DFT results

When Si⁻ formation from gaseous Si(NCO) by electron attachment with loss of neutral NCO is calculated with r²SCAN-D4//ωB97X-D3(BJ) (remark: not checked against measurements), the 0 K thermochemical limit for the reaction is 3.13 eV.
We ran B2GP-PLYP-D3(BJ)//ωB97X-D3(BJ) on electron-impact dissociative attachment of PFBr$_2$ gas forming PFBr and Br⁻ (remark: not checked against measurements) and found that its 0 K thermochemical limit for the reaction is -0.53 eV.
When the Cl⁻ + OsO$_2$⁺ ion-pair channel of gas-phase OsO$_2$Cl under electron impact is calculated with B2GP-PLYP-D3(BJ)//ωB97X-D3(BJ) (remark: not checked against measurements), the 0 K thermochemical limit for the reaction is 10.46 eV.
When the gas-phase dissociative ionization e⁻ + TiCl4(NCMe) → TiCl3(NCMe)⁺ + Cl + 2 e⁻ (NCMe: acetonitrile) is calculated with r²SCAN-D4//ωB97X-D3(BJ) (remark: not checked against measurements), the 0 K thermochemical limit for the reaction is 10.20 eV.
We ran ωB97M-V//ωB97X-D3(BJ) on the gas-phase ion-pair formation e⁻ + ZnMe(OtBu) → Zn(OtBu)⁺ + CH3⁻ + e⁻ (remark: not checked against measurements) and found that its 0 K thermochemical limit for the reaction is 11.22 eV.
When the gas-phase ion-pair formation e⁻ + CoEt(CO)3 → CoEt(CO)2⁻ (rearranged) + CO⁺ + e⁻ is calculated with B2GP-PLYP-D3(BJ)//ωB97X-D3(BJ) (remark: not checked against measurements; the double hybrid and the other functionals disagree), the 0 K thermochemical limit for the reaction is 16.15 eV.
We ran r²SCAN-D4//ωB97X-D3(BJ) on the gas-phase dissociative electron attachment e⁻ + HfCpH3 → HfCpH2 + H⁻ (remark: not checked against measurements) and found that its 0 K thermochemical limit for the reaction is 2.57 eV.
When the gas-phase reaction e + CHClBr$_2$ → CHBr$_2$ + Cl⁺ + 2e is calculated with r²SCAN-D4//ωB97X-D3(BJ), the 0 K thermochemical limit for the reaction is 16.05 eV.
We ran PBE0-D3(BJ)//ωB97X-D3(BJ) on dissociative electron capture by OsO to give Os + O⁻ in the gas phase (remark: not checked against measurements; a ground state's spin is unsure; lacks the spin-orbit correction) and found that its 0 K thermochemical limit for the reaction is 3.64 eV.
When the gas-phase ion-pair formation e⁻ + SeHEt → SeH⁻ + C2H5⁺ + e⁻ is calculated with CCSD(T)//ωB97X-D3(BJ) (remark: not checked against measurements), the 0 K thermochemical limit for the reaction is 8.58 eV.
When the gas-phase ion-pair process e + InOBr → InO⁺ + Br⁻ + e with the cation as an ion–neutral complex is calculated with PBE0-D3(BJ)//ωB97X-D3(BJ) (remark: not checked against measurements), the 0 K thermochemical limit for the reaction is 8.30 eV.
When the gas-phase dissociative electron attachment e⁻ + AsHEt → AsH⁻ + C2H5 is calculated with ωB97M-V//ωB97X-D3(BJ) (remark: not checked against measurements), the 0 K thermochemical limit for the reaction is 1.35 eV.
We ran ωB97M-V//ωB97X-D3(BJ) on the gas-phase dissociative electron attachment e⁻ + Si(NMe2)3(OH) → Si(NMe2)3 + OH⁻ (remark: not checked against measurements) and found that its 0 K thermochemical limit for the reaction is 4.09 eV.
We ran ωB97M-V//ωB97X-D3(BJ) on the F⁻ + CFI$_2$⁺ ion-pair channel of gas-phase CF$_2$I$_2$ under electron impact (remark: not checked against measurements) and found that its 0 K thermochemical limit for the reaction is 9.10 eV.
When fragmentation of a free NiH molecule into Ni⁺ + H⁻ by inelastic electron scattering is calculated with ωB97M-V//ωB97X-D3(BJ) (remark: not checked against measurements; the double hybrid and the other functionals disagree), the 0 K thermochemical limit for the reaction is 9.71 eV.
When electron-impact polar dissociation of Ti(NH$_3$) gas to Ti⁻ + NH$_3$⁺ is calculated with CCSD(T)//ωB97X-D3(BJ) (remark: not checked against measurements), the 0 K thermochemical limit for the reaction is 10.86 eV.
When the gas-phase dissociative electron attachment e⁻ + Mo(NtBu)F2 → Mo(NtBu)F + F⁻ is calculated with B2GP-PLYP-D3(BJ)//ωB97X-D3(BJ) (remark: not checked against measurements), the 0 K thermochemical limit for the reaction is 1.96 eV.
We ran PBE0-D3(BJ)//ωB97X-D3(BJ) on the gas-phase dissociative electron attachment e⁻ + Hf(CH2SiMe3)Cl3 → HfCl3⁻ + CH2SiMe3 (remark: not checked against measurements) and found that its 0 K thermochemical limit for the reaction is 2.30 eV.
When Pb(OH)$_2$⁻ formation through loss of neutral OH in DEA to gaseous Pb(OH)$_3$ is calculated with ωB97M-V//ωB97X-D3(BJ) (remark: not checked against measurements), the 0 K thermochemical limit for the reaction is 0.15 eV.
When the O⁻ + MoI$_2$⁺ ion-pair channel of gas-phase MoOI$_2$ under electron impact is calculated with B2GP-PLYP-D3(BJ)//ωB97X-D3(BJ) (remark: not checked against measurements), the 0 K thermochemical limit for the reaction is 13.43 eV.
When the gas-phase dissociative electron attachment e⁻ + MoFCl5 → MoCl5⁻ + F is calculated with ωB97M-V//ωB97X-D3(BJ) (remark: not checked against measurements; far from the other functionals), the 0 K thermochemical limit for the reaction is -1.89 eV.
We ran r²SCAN-D4//ωB97X-D3(BJ) on the gas-phase reaction e + MoH$_2$F$_4$ → MoH$_2$F$_3$ + F⁺ + 2e (remark: not checked against measurements) and found that its 0 K thermochemical limit for the reaction is 21.55 eV.
We ran CCSD(T)//ωB97X-D3(BJ) on dissociative electron attachment to gas-phase CHCl yielding CH⁻ + Cl (remark: not checked against measurements; a ground state's spin is unsure; spin-contaminated) and found that its 0 K thermochemical limit for the reaction is 2.75 eV.
When the gas-phase ion-pair formation e⁻ + CHF2O → CHF2⁺ + O⁻ + e⁻ (parent molecule: difluoromethoxy radical) is calculated with B2GP-PLYP-D3(BJ)//ωB97X-D3(BJ) (remark: not checked against measurements), the 0 K thermochemical limit for the reaction is 11.44 eV.
We ran ωB97M-V//ωB97X-D3(BJ) on the gas-phase dissociative electron attachment e⁻ + CF2Br → CFBr + F⁻ (remark: not checked against measurements) and found that its 0 K thermochemical limit for the reaction is 0.65 eV.
When the Br⁻ + SnClBr$_2$⁺ ion-pair channel of gas-phase SnClBr$_3$ under electron impact is calculated with CCSD(T)//ωB97X-D3(BJ) (remark: not checked against measurements), the 0 K thermochemical limit for the reaction is 8.08 eV.
We ran B2GP-PLYP-D3(BJ)//ωB97X-D3(BJ) on the gas-phase reaction e + BiH$_3$ → BiH$_2$ + H⁺ + 2e (remark: not checked against measurements) and found that its 0 K thermochemical limit for the reaction is 15.96 eV.
We ran B2GP-PLYP-D3(BJ)//ωB97X-D3(BJ) on Si(NH$_2$)$_3$⁻ formation through loss of neutral NH$_2$ in DEA to gaseous Si(NH$_2$)$_4$ (remark: not checked against measurements) and found that its 0 K thermochemical limit for the reaction is 4.13 eV.
We ran B2GP-PLYP-D3(BJ)//ωB97X-D3(BJ) on the reaction P(NH$_2$)(g) + e⁻ → P(g) + NH$_2$⁺(g) + 2e⁻ (remark: not checked against measurements; a ground state's spin is unsure) and found that its 0 K thermochemical limit for the reaction is 14.16 eV.
When the ZrF$_3$⁺ + Cl + 2e⁻ channel in electron ionization of gaseous ZrF$_3$Cl is calculated with r²SCAN-D4//ωB97X-D3(BJ) (remark: not checked against measurements), the 0 K thermochemical limit for the reaction is 12.97 eV.
When the gas-phase dissociative ionization e⁻ + CHFBrI → CHBrI + F⁺ + 2 e⁻ is calculated with PBE0-D3(BJ)//ωB97X-D3(BJ), the 0 K thermochemical limit for the reaction is 21.83 eV.
When the gas-phase dissociative electron attachment e⁻ + WEtF5 → WF5⁻ + C2H5 is calculated with ωB97M-V//ωB97X-D3(BJ) (remark: not checked against measurements), the 0 K thermochemical limit for the reaction is -0.50 eV.